First-principles data

| crystal | space group | functional | remark | result | measured |
|---|---|---|---|---|---|
| Ca3AlN3 | C2/m | DFT-r2SCAN | - | net magnetic moment μ 0.00 Bohr magnetons per atom | - |
| Cs2LiAlSb2 | Ibam | DFT-HSE06 | - | computed Eg 1.61 eV | - |
| K3FeO4 | Pnma | r²SCAN+U | the magnetic order is undecided | maximum local moment m_max 2.29 μB; Js 0.26 T; FM stabilisation energy against the most favourable competing order 1 meV per magnetic atom | - |
| Li2ZrAu | F-43m | DFT-r2SCAN | - | net magnetic moment μ 0.17 Bohr magnetons per atom | - |
| SrLu2HfO6 | P21 | DFT-r2SCAN | - | mean atomic volume 13.5 Å³/atom | - |
| LiFeF4 | I41/a | r²SCAN+U | - | maximum local moment m_max 4.04 μB; Js 0.00 T; FM stabilisation energy against the most favourable competing order -31.8 meV per magnetic atom | - |
| NaPt2S3 | R-3m | r²SCAN+rVV10 | - | computed Eg 1.15 eV | - |
| Na2AgCuF6 | P21/c | DFT-r2SCAN | - | mean atomic volume 12.6 Å³/atom | - |
| InAs | P4/nmm | DFT-PBE | - | formation enthalpy 0.02 eV per atom | InAs (F-43m): formation enthalpy = -58.6 kJ/mol (298 K) |
| YPS | Pnma | r²SCAN+rVV10 | - | B0 89 GPa | - |
| Cu2SiO4 | I41/amd | DFT-r2SCAN | - | computed Eg (direct) 1.67 eV | - |
| Rb2K3Cu7P4 | P-3m1 | DFT-r2SCAN | - | mean atomic volume 24.4 Å³/atom | - |